Crystal & Case & Functional & Remark & Dopant segregation energy ΔE_seg from the slab centre (negative when favoured) [eV per Gd] \\
\hline
freestanding ZrO₂ membrane with (100) faces and 6 cation layers, derived from the polar oIII polymorph (Pca2_1) & polar axis c, 1×2 cell, bare, doped with 2 Gd for Zr and 1 O vacancy per 51 Å² cell, dopants in the outermost cation layer & r2SCAN on r2SCAN+rVV10 geometries & the same calculation in r2SCAN+rVV10 missed its lab check; the doped film is only metastable; the doped film is only metastable with the dopants in the middle & -0.474 \\